{"compound": "Zn at the Σ3 (112)[1-10] symmetric tilt grain boundary of bcc W", "system": "one solute atom per 0.74 nm²", "method": "r²SCAN", "remark": "not checked against measurements", "E_seg^FS (substitutional site in bulk W → as-cleaved surface site, negative = bound) [eV]": -1.67}
{"compound": "Mo at the coincidence-site interface joining W(001) to TiN(001)", "system": "one solute atom per 0.80 nm², matched at 8:9 surface cells, rotated by 45°, TiN strained by -0.2% and -0.2%", "method": "r²SCAN", "remark": "not checked against measurements; an idealized interface, with no sites tried inside the TiN", "free-surface segregation energy of a substitutional solute in bulk tungsten, segregated to the TiN fracture surface (negative if bound) [eV]": 4.09}